{"formula": "RbAlF4(001)/NaF(100) stack", "xc": "r2SCAN+rVV10", "separation work [J/m2]": 0.147, "minimum interfacial distance [Å]": 3.10, "interfacial dipole energy [eV]": -0.386}
{"formula": "I4/mmm Ba4As2O(001) on P-4m2 AlInP2(100) [zincblende (110)]", "xc": "r2SCAN+rVV10 with HSE06 band edges", "barrier height for holes going from Ba4As2O to AlInP2 [eV]": 0.561, "barrier height for electrons going from AlInP2 to Ba4As2O [eV]": -0.493}
{"formula": "PtTe2/WSTe bilayer", "xc": "r2SCAN+rVV10 with HSE06 band edges", "remark": "this method failed a lab check: barrier for holes", "barrier height for holes going from WSTe to PtTe2 [eV]": -0.156}
{"formula": "P-3m1 SrMg2Bi2(0001) on R-3m RbDyS2(0001)", "xc": "r2SCAN+rVV10", "separation work [J/m2]": 0.180, "minimum interfacial distance [Å]": 3.70, "interfacial dipole energy [eV]": 0.751}